According to PBE, HfVN2 (space group P4/mmm) (no spin) has a DOS within ~0.4 eV of E_F of 0.728 states/eV per atom.